Computed values

Crystal; Space group; Case; Theory; Result
Mg2LaZn4; I4/mmm; (100) surface, 3.5 Å film; r²SCAN+SOC; calculated band gap 0.00 eV
LaRhAgGa₂ (100) surface; P4/nmm; 8.6 Å thick film; GGA-PBEsol; surface energy 1.25 J/m2